{"formula": "LaInAlGe2", "sg": "P3m1", "case": "on the lattice of SrInAlGe2", "xc": "GGA-PBEsol", "mean nearest-neighbor separation [angstrom]": 2.735, "⟨d⟩ from the La site to its 6 NNs [angstrom]": 3.160}
{"formula": "HfN2Zr", "sg": "No. 59", "case": "keeping the ZrTiN2 lattice", "xc": "r2SCAN meta-GGA", "mean nearest-neighbor separation [angstrom]": 2.187, "⟨d⟩ from the Hf site to its 6 NNs [angstrom]": 2.193}
{"formula": "CN2SiTi4", "sg": "No. 25", "case": "keeping the Mo4SiCN2 lattice", "xc": "GGA-PBEsol", "mean nearest-neighbor separation [angstrom]": 2.131, "⟨d⟩ from the Ti site to its 6 NNs [angstrom]": 2.236}
{"formula": "Ba2IrO4", "sg": "No. 139", "case": "ε = -1.5% along [110], all other strain components zero", "xc": "r2SCAN meta-GGA", "mean nearest-neighbor separation [angstrom]": 2.206, "minimum first-shell coordination distance d_min of Ba [angstrom]": 2.673, "distance from Ba to its farthest first-shell neighbor [angstrom]": 2.838}